Computed values

Task: estimate the r2SCAN on HSE06 geometries result for the Mg(B)–V(N) complex in zinc-blende BN (charge +1, spin 1/2, about C3v symmetry, nucleus: B with 4 N at 1.55 to 1.57 Å, 2.56 Å from the atom with the most spin, mean of 3 alike) (remark: the sign means little, as η is near 1).
Answer: quadrupole coupling eQVzz/h of ¹¹B -0.40 MHz

Task: estimate the HISS result for interstitial O in HfO2 in Pca21 (net spin 0 μB at charge +2 and 1 μB at charge +1, in a metastable form at charge +1) (remark: one charge is never the lowest (negative U); this method missed its lab check).
Answer: transition level above valence band (+2/+1) 2.69 eV and transition level below conduction band (+2/+1) 4.28 eV